First-principles data

Q: What does r2SCANh give for wurtzite-derived Mg2SbN3?
A: The total magnetic moment per atom is 0.0 Bohr magnetons per atom.

Q: What does DFT (r2SCAN) give for In2SnS4 in P3m1?
A: The total magnetic moment per atom is 0.0 Bohr magnetons per atom.

Task: estimate the DFT (r2SCAN) result for Y4IrGe3 in Pmm2.
Answer: total magnetic moment per atom 0.0 Bohr magnetons per atom

Q: What does DFT (r2SCAN) give for Ho2NiPt7 in P4/mmm (remark: 4f moments left out; the magnetic order is undecided)?
A: The total magnetic moment per atom is 0.0 Bohr magnetons per atom.

Q: What does DFT (r2SCAN) give for NaCuZnTe2 in P3m1?
A: The total magnetic moment per atom is 0.0 Bohr magnetons per atom.

Task: estimate the DFT (r2SCAN) result for BeHBO3 in Cc.
Answer: total magnetic moment per atom 0.0 Bohr magnetons per atom

Task: estimate the DFT (PBE) result for KFe2As2 in I4/mmm.
Answer: total magnetic moment per atom 0.0 Bohr magnetons per atom

Q: What does r2SCAN+rVV10 give for Y6PtI10 in P-1?
A: The total magnetic moment per atom is 0.0 Bohr magnetons per atom.

Q: What does r2SCAN+U give for NaScV3O5 in P2/m?
A: The total magnetic moment per atom is 0.0 Bohr magnetons per atom.

Task: estimate the DFT (r2SCAN) result for Ca in I4/mmm.
Answer: total magnetic moment per atom 0.0 Bohr magnetons per atom

Task: estimate the DFT (PBE) result for L12 Cu3Au.
Answer: total magnetic moment per atom 0.0 Bohr magnetons per atom

Task: estimate the DFT (PBE) result for RbLiMgS2 in I-4m2.
Answer: total magnetic moment per atom 0.0 Bohr magnetons per atom